Computed values

Calculations on CsLi2RbSe4Zr (No. 3) with AK13 yield a theoretical band gap Eg of 3.27 eV.
Calculations on Ga2Se2Te (I41md) with B3PW91 yield a theoretical band gap Eg of 2.95 eV.
Calculations on CaSe3Sr2 (No. 164) with HSE06 yield a theoretical band gap Eg of 3.05 eV.
Calculations on Cs2F5Fe (No. 123) with r2SCAN yield a theoretical band gap Eg of 2.43 eV.
With r2SCAN+SOC, we obtain for Au2Hf (No. 191) (lattice fixed to that of HfCu2) a theoretical band gap Eg of 0.00 eV.
Calculations on Ta4GeSiN2 (P-6m2) (on the lattice of V4GeSiN2) with HISS+SOC yield a theoretical band gap Eg of 0.00 eV.
With LDA, we obtain for ordered Ge0.25Si0.75O2 (No. 10) a theoretical band gap Eg of 4.00 eV.
Calculations on CuPtW (No. 107) with HSEsol yield a theoretical band gap Eg of 0.00 eV.
Calculations on B2NP (No. 115) (+3% isotropic strain within the (110) plane) with RS-DDH yield a theoretical band gap Eg of 1.66 eV.
Calculations on CaScSe2 (No. 123) (lattice fixed to that of CaYSe2) with SG4 yield a theoretical band gap Eg of 0.00 eV.
Calculations on ordered In0.25Al0.75P0.5Sb0.5 (No. 8) (lattice fixed to that of GaAl3P2Sb2) with HSE06 yield a theoretical band gap Eg of 1.46 eV.
With M08-HX, we obtain for In2BaCl2Br2 (C2/m) (on the lattice of In2PbCl2Br2) a theoretical band gap Eg of 4.80 eV.
Calculations on Al2TeSe4 (I4/m) (-3% uniaxial strain along [110], other dimensions held) with HSE06 yield a theoretical band gap Eg of 2.23 eV.
Calculations on In3SbSe2 (No. 139) (uniaxial strain ∥ [110]: +2.4%, transverse dimensions constant) with r2SCAN-L yield a theoretical band gap Eg of 0.00 eV.
With HSE06, we obtain for Al3As7B2Ga2 (No. 160) a theoretical band gap Eg of 0.99 eV.
With HSE06, we obtain for Li3NbTe4 (No. 215) a theoretical band gap Eg of 2.17 eV.
Calculations on S3Se3SnW2 (No. 8) (+1.6% isotropic strain within the (001) plane) with HSE06+D3(BJ) yield a theoretical band gap Eg of 0.83 eV.
With HSE06, we obtain for NiAs-type BaO (uniaxial strain ∥ [1-100]: +2.4%, transverse dimensions constant) a theoretical band gap Eg of 3.77 eV. Experiment gives unstrained BaO (rocksalt, Fm-3m) a band gap of 4.0 eV.
With r2SCAN, we obtain for ordered TaNbGe0.5Si0.5 (No. 99) a theoretical band gap Eg of 0.00 eV.
With PBEsol, we obtain for ordered Hf0.5Zr0.5Mn2 (No. 216) (-0.5% uniaxial strain parallel to [110]) a theoretical band gap Eg of 0.00 eV.
Calculations on CaSe2 (No. 140) with PBEsol yield a theoretical band gap Eg of 0.24 eV.
Calculations on t-HfO2 (at 2.5 gigapascals) with MVS yield a theoretical band gap Eg of 5.58 eV. When HfO2 (phase not stated) at ambient pressure is measured, the band gap is 5.78 eV.
Calculations on Cd4Zn3S5Te2 (R3m) (-0.5% biaxial strain in the (0001) plane) with HSE06 yield a theoretical band gap Eg of 0.47 eV.
Calculations on ordered Mg0.5Zn0.5TlF3 (No. 225) with DD-PBE0 yield a theoretical band gap Eg of 6.29 eV.
With DD-r2SCANH, we obtain for CaCl2N2 (No. 12) (+2.4% isotropic strain within the (001) plane) a theoretical band gap Eg of 9.95 eV.
Calculations on ClF3Sn2 (No. 63) with r2SCAN+SOC yield a theoretical band gap Eg of 3.25 eV.
With GAM, we obtain for BNi3Zr (No. 221) a theoretical band gap Eg of 0.00 eV.
With TASK, we obtain for C3Ga2Hf5 (No. 166) (at 8 gigapascals) a theoretical band gap Eg of 0.00 eV.
With PBE0, we obtain for AuBr6Cs2Cu (No. 139) a theoretical band gap Eg of 2.00 eV.
Calculations on Ga3GdO6 (No. 12) with PBEsol yield a theoretical band gap Eg of 2.31 eV.
With optB86b-vdW, we obtain for MgCdS2 (P3m1) (-3% uniaxial strain along [1-100]) a theoretical band gap Eg of 1.82 eV.
Calculations on Au5Ta (No. 12) (at 6 gigapascals) with HISS+SOC yield a theoretical band gap Eg of 0.00 eV.